Simulation summary

A surface Ru atom (bonded to O and 9 Ru, and to C of the adsorbate; 1.1 Å below the adsorbate-free surface's top heavy atom; one of 2 alike) beside reacted AlHMe2 (split into CH4Al (on O and Ru) and CH3 (on Ru)) on Ru(0001), with a quarter layer of O in hcp hollows (2×2) (coverage 0.99 per nm²) was studied in PBEsol ΔSCF on r2SCAN+rVV10 geometries (remark: its lab check passed, but had no case like this; other products may be lower), where its Fermi-referenced Ru 3d5/2 XPS binding energy calibrated to a single measured peak equals 280.13 eV and its Ru 3d5/2 relative binding energy (substrate line set to zero) equals 0.14 eV. A surface Ru atom (bonded to 6 Al and 4 Ru, and to Al of the adsorbate; level with the adsorbate-free surface's top heavy atom) beside intact adsorbed AlMe2(OiPr) on clean (110) surface of RuAl (adsorbed at a surface density of 1.00 × 10¹⁴ per cm²) was studied in PBEsol ΔSCF on r2SCAN+rVV10 geometries (remark: its lab check passed, but had no case like this; its calibration, in a metal, may not carry over; at best metastable, as a reacted form is lower), where its Fermi-referenced Ru 3d5/2 XPS binding energy calibrated to a single measured peak equals 278.54 eV.